First-principles data

amorphous 2:1:1 indium-gallium-zinc oxide, O atom (neighbours Ga at 1.98 Å (which has 4 O), In at 2.12 Å (5 O), Zn at 2.15 Å (5 O), In at 2.19 Å (6 O); 3.67 Å from the defect) at interstitial H (charge -1; as H on metal; nearest metals Ga at 1.8 Å, In at 2.0 Å, Zn at 2.5 Å, In at 3.1 Å and Ga at 3.2 Å) / r2SCAN meta-GGA (remark: not checked against measurements; a learned potential made the glass; usually not the lowest form at this charge; without the cell's charged background, about 0.2 eV higher per unit of positive charge; with the core hole its sign may differ) / initial-state O 1s core-level binding energy shift relative to the O average in the defect-free film 0.02 eV / O 1s binding energy shift in the initial-state approximation, relative to the same atom without the defect -0.48 eV
underdense amorphous InGaZnO$_{4}$ of density 4.75 g/cm³, O atom (bonded to 2 Ga and 1 Zn; 3.94 Å from the defect) at an O vacancy (charge +2; the missing O was bonded to 1 In, 1 Ga and 1 Zn; nearest metals Zn at 1.9 Å, In at 2.2 Å, Ga at 2.5 Å, Ga at 3.2 Å and Ga at 3.3 Å) / r2SCAN meta-GGA (remark: not checked against measurements; a learned potential made the glass; without the cell's charged background, about 0.2 eV higher per unit of positive charge; with the core hole its sign may differ) / initial-state O 1s core-level binding energy shift relative to the O average in the defect-free film 0.14 eV / O 1s binding energy shift in the initial-state approximation, relative to the same atom without the defect 0.00 eV
amorphous 4:2:3 indium-gallium-zinc oxide, O atom (bonded to 3 In; 3.22 Å from the defect) at interstitial H (charge -1; as H on metal; nearest metals In at 1.9 Å, In at 1.9 Å, Zn at 3.5 Å, Zn at 3.5 Å and In at 3.6 Å) / r2SCAN meta-GGA (remark: not checked against measurements; a learned potential made the glass; usually not the lowest form at this charge; includes a lasting rearrangement of the glass; without the cell's charged background, about 0.2 eV higher per unit of positive charge; with the core hole its sign may differ) / initial-state O 1s core-level binding energy shift relative to the O average in the defect-free film -0.70 eV / O 1s binding energy shift in the initial-state approximation, relative to the same atom without the defect 0.06 eV
amorphous In-Ga-Zn oxide (In:Ga:Zn = 3:1:1), O atom (bonded to 4 In; 3.62 Å from the defect) at an O vacancy (charge +2; the missing O was bonded to 2 In and 1 Ga; nearest metals Ga at 1.9 Å, In at 2.2 Å, In at 2.2 Å, In at 3.4 Å and In at 3.8 Å) / r2SCAN meta-GGA (remark: not checked against measurements; a learned potential made the glass; includes a lasting rearrangement of the glass; without the cell's charged background, about 0.2 eV higher per unit of positive charge; with the core hole its sign may differ) / initial-state O 1s core-level binding energy shift relative to the O average in the defect-free film -0.15 eV / O 1s binding energy shift in the initial-state approximation, relative to the same atom without the defect 0.11 eV
amorphous Ga-Zn oxide (Ga:Zn = 1:2), O atom (of a hydroxyl; neighbours Ga at 1.89 Å (which has 4 O), Ga at 2.05 Å (5 O); H at 1.008 Å; 1.01 Å from the defect) at interstitial H (charge -1; as a hydroxyl; nearest metals Ga at 2.3 Å, Ga at 2.5 Å, Ga at 2.6 Å, Zn at 3.1 Å and Zn at 3.1 Å) / r2SCAN meta-GGA (remark: not checked against measurements; a learned potential made the glass; metals trap two of the electrons, and in HSE06 such forms are almost never as stable as charge +1; without the cell's charged background, about 0.2 eV higher per unit of positive charge; with the core hole its sign may differ) / initial-state O 1s core-level binding energy shift relative to the O average in the defect-free film 0.81 eV / O 1s binding energy shift in the initial-state approximation, relative to the same atom without the defect 0.39 eV
amorphous 1:2:1 indium-gallium-zinc oxide, O atom (bonded to 1 In and 2 Zn; 3.29 Å from the defect) at an O vacancy (charge +2; the missing O was bonded to 2 Ga and 1 Zn; nearest metals Zn at 2.1 Å, Ga at 2.7 Å, Ga at 2.9 Å, Ga at 3.3 Å and Ga at 3.3 Å) / r2SCAN meta-GGA (remark: not checked against measurements; a learned potential made the glass; includes a lasting rearrangement of the glass; without the cell's charged background, about 0.2 eV higher per unit of positive charge; with the core hole its sign may differ) / initial-state O 1s core-level binding energy shift relative to the O average in the defect-free film -0.09 eV / O 1s binding energy shift in the initial-state approximation, relative to the same atom without the defect 0.13 eV
amorphous In-Ga-O with In:Ga = 1:5, O atom (bonded to 4 Ga; 3.08 Å from the defect) at interstitial H (charge -1; as a hydroxyl; nearest metals Ga at 2.3 Å, Ga at 2.4 Å, In at 2.6 Å, Ga at 2.8 Å and Ga at 3.0 Å) / r2SCAN meta-GGA (remark: not checked against measurements; a learned potential made the glass; metals trap two of the electrons, and in HSE06 such forms are almost never as stable as charge +1; without the cell's charged background, about 0.2 eV higher per unit of positive charge; with the core hole its sign may differ) / initial-state O 1s core-level binding energy shift relative to the O average in the defect-free film 0.55 eV / O 1s binding energy shift in the initial-state approximation, relative to the same atom without the defect -0.10 eV
amorphous 4:1:1 indium-gallium-zinc oxide, O atom (bonded to 4 In; to 3 In and 1 Zn without the defect; 2.35 Å from the defect) at an O vacancy holding one H (charge -1; as H on metal; the missing O was bonded to 3 In and 1 Zn; nearest metals Ga at 1.7 Å, In at 1.7 Å, In at 2.5 Å, In at 2.9 Å and Zn at 3.2 Å) / r2SCAN meta-GGA (remark: not checked against measurements; a learned potential made the glass; metals trap two of the electrons, and in HSE06 such forms are almost never as stable as charge +1; without the cell's charged background, about 0.2 eV higher per unit of positive charge; with the core hole its sign may differ) / initial-state O 1s core-level binding energy shift relative to the O average in the defect-free film -0.14 eV / O 1s binding energy shift in the initial-state approximation, relative to the same atom without the defect -0.21 eV
amorphous 3:1:2 indium-gallium-zinc oxide, O atom (bonded to 3 Ga; 3.04 Å from the defect) at an O vacancy (charge +2; the missing O was bonded to 2 In and 1 Ga; nearest metals In at 2.3 Å, In at 2.4 Å, Ga at 2.6 Å, Zn at 3.4 Å and Ga at 3.5 Å) / r2SCAN meta-GGA (remark: not checked against measurements; a learned potential made the glass; without the cell's charged background, about 0.2 eV higher per unit of positive charge; with the core hole its sign may differ) / initial-state O 1s core-level binding energy shift relative to the O average in the defect-free film 0.79 eV / O 1s binding energy shift in the initial-state approximation, relative to the same atom without the defect -0.02 eV
amorphous In-Ga-Zn oxide (In:Ga:Zn = 2:1:2), O atom (bonded to 2 In, 1 Ga and 1 Zn; 2.86 Å from the defect) at interstitial H (charge -1; as a hydroxyl; nearest metals Ga at 2.5 Å, Ga at 2.6 Å, Zn at 2.7 Å, Zn at 2.7 Å and Zn at 3.0 Å) / r2SCAN meta-GGA (remark: not checked against measurements; a learned potential made the glass; it may ionize in a larger cell; metals trap two of the electrons, and in HSE06 such forms are almost never as stable as charge +1; includes a lasting rearrangement of the glass; without the cell's charged background, about 0.2 eV higher per unit of positive charge; with the core hole its sign may differ) / initial-state O 1s core-level binding energy shift relative to the O average in the defect-free film 0.34 eV / O 1s binding energy shift in the initial-state approximation, relative to the same atom without the defect 0.10 eV
amorphous In-Ga-Zn oxide (In:Ga:Zn = 1:1:4), O atom (bonded to 2 In and 2 Zn; 3.07 Å from the defect) at an O vacancy holding two H (charge +2; as one H on metal and a hydroxyl; the missing O was bonded to 2 Ga and 1 Zn; nearest metals Ga at 1.8 Å, Zn at 1.9 Å, Ga at 2.0 Å, Ga at 3.2 Å and Ga at 3.4 Å) / r2SCAN meta-GGA (remark: not checked against measurements; a learned potential made the glass; without the cell's charged background, about 0.2 eV higher per unit of positive charge; with the core hole its sign may differ) / initial-state O 1s core-level binding energy shift relative to the O average in the defect-free film 0.08 eV / O 1s binding energy shift in the initial-state approximation, relative to the same atom without the defect -0.01 eV
amorphous In2O3, O atom (bonded to 4 In; 3.30 Å from the defect) at interstitial H (charge +1; as a hydroxyl; nearest metals In at 2.6 Å, In at 2.7 Å, In at 2.8 Å, In at 2.9 Å and In at 3.1 Å) / r2SCAN meta-GGA (remark: not checked against measurements; a learned potential made the glass; without the cell's charged background, about 0.2 eV higher per unit of positive charge; with the core hole its sign may differ) / initial-state O 1s core-level binding energy shift relative to the O average in the defect-free film 0.34 eV / O 1s binding energy shift in the initial-state approximation, relative to the same atom without the defect 0.12 eV
amorphous 1:4:1 indium-gallium-zinc oxide, O atom (bonded to 2 In and 2 Ga; 3.81 Å from the defect) at an O vacancy holding one H (charge +1; as H on metal; the missing O was bonded to 1 In and 2 Ga; nearest metals Ga at 1.7 Å, Ga at 1.9 Å, In at 2.2 Å, Ga at 3.4 Å and In at 3.4 Å) / r2SCAN meta-GGA (remark: not checked against measurements; a learned potential made the glass; without the cell's charged background, about 0.2 eV higher per unit of positive charge; with the core hole its sign may differ) / initial-state O 1s core-level binding energy shift relative to the O average in the defect-free film 0.28 eV / O 1s binding energy shift in the initial-state approximation, relative to the same atom without the defect -0.07 eV
amorphous In-Ga-O with In:Ga = 1:1, O atom (bonded to 2 In and 1 Ga; to 2 In and 2 Ga without the defect; 3.46 Å from the defect) at interstitial H (charge -1; as a hydroxyl; nearest metals In at 2.4 Å, Ga at 2.5 Å, In at 2.5 Å, In at 2.7 Å and Ga at 3.0 Å) / r2SCAN meta-GGA (remark: not checked against measurements; a learned potential made the glass; metals trap two of the electrons, and in HSE06 such forms are almost never as stable as charge +1; includes a lasting rearrangement of the glass; without the cell's charged background, about 0.2 eV higher per unit of positive charge; with the core hole its sign may differ) / initial-state O 1s core-level binding energy shift relative to the O average in the defect-free film -0.73 eV / O 1s binding energy shift in the initial-state approximation, relative to the same atom without the defect -0.55 eV
amorphous In-Ga-O with In:Ga = 3:1, O atom (bonded to 2 In and 1 Ga; 3.97 Å from the defect) at interstitial H (charge -1; as H on metal; nearest metals In at 1.8 Å, In at 2.1 Å, In at 3.1 Å, In at 3.5 Å and In at 3.7 Å) / r2SCAN meta-GGA (remark: not checked against measurements; a learned potential made the glass; usually not the lowest form at this charge; without the cell's charged background, about 0.2 eV higher per unit of positive charge; with the core hole its sign may differ) / initial-state O 1s core-level binding energy shift relative to the O average in the defect-free film -0.17 eV / O 1s binding energy shift in the initial-state approximation, relative to the same atom without the defect -0.01 eV
amorphous Ga-Zn-O with Ga:Zn = 2:1, O atom (bonded to 3 Ga; 3.08 Å from the defect) at an O vacancy holding one H (charge +1; as H on metal; the missing O was bonded to 3 Ga; nearest metals Ga at 1.8 Å, Ga at 2.0 Å, Ga at 2.3 Å, Ga at 3.3 Å and Zn at 3.4 Å) / r2SCAN meta-GGA (remark: not checked against measurements; a learned potential made the glass; without the cell's charged background, about 0.2 eV higher per unit of positive charge; with the core hole its sign may differ) / initial-state O 1s core-level binding energy shift relative to the O average in the defect-free film 0.06 eV / O 1s binding energy shift in the initial-state approximation, relative to the same atom without the defect 0.16 eV